First-principles data

| Formula | System | Theory | Remark | Infrared intensity (per cell, field normal to the surface) [km/mol] |
|---|---|---|---|---|
| Q³ α-cristobalite SiO2(101) surface (4.9 SiOH nm⁻²) | band of the bend of CH bonded to two C and Hf (the 3rd highest in wavenumber of 4 such; 6 modes per cell) at the reacting site after the step O-H* + Hf(MeCp)2Me(OMe) → O-Hf(MeCp)2Me* + MeOH, 1.6 nm² surface cell | PBEsol | not checked against measurements; the product may have lower forms | 25 |